Calculated properties

Within DFT-r2SCAN, the Sc2HfP2 (100) surface (P4/mbm, #127) (13.8 Å thin film) is found to have an electron work function of 3.9 eV.
Within SOGGA, a neutral Ba vacancy in BaAgI3 (C2/m) (30-atom cell) is found to have a calculated maximum bandgap in the neighbourhood of the Fermi energy of 2.509 eV and a calculated E_gap (HOMO-LUMO) of 0.000 eV.
NiPdAl2 (P2_1, #4) was studied in PBEsol+DMFT, where its largest paramagnetic-state d-shell local moment at long times equals 0.037 μB, its maximum short-time (τ = 0) d-shell moment equals 0.949 μB and its mass enhancement factor equals 1.109.
the Nb6Mo5Mn (001) surface (Immm, #71) (20.2 Å thin film) was studied in vdW-DF3-opt1 (remark: doubtful: it includes the strain energy of another functional's geometry), where its γ_surf equals 2.9 J m-2.
CaSr3Ni (Fmm2, #42) was studied in DFT-PBEsol, where its length of lattice vector a equals 8.232 angstrom, its cell length b equals 8.252 angstrom, its unit cell dimension c equals 11.63 angstrom, its calculated density equals 3.041 g/cm^3, its average nearest-neighbor distance equals 2.828 angstrom and its average distance between Ni and its 6 nearest neighbours equals 2.876 angstrom.
A neutral Ni vacancy in NbIrNi4 (F-43m) (24-atom cell) was studied in DFT-HSE06 (remark: doubtful), where its net spin magnetic moment per cell equals 12.04 μB.
A (001)-oriented film of BiF2Cl (slab thickness of about 14 Å, indexed in the ordered cell, F atoms nearest the surface replaced with Br) was studied in DFT-PBEsol, where its electron affinity equals 4.6 eV.
Mo-site Sb (Sb_{Mo}) (next to 4 S and 2 Se) in MoVS3Se (P1, #1) (sublattice concentration 1/4) was studied in DFT-r2SCAN (remark: doubtful: it includes the strain energy of another functional's geometry), where its substitution energy equals 4.5 eV.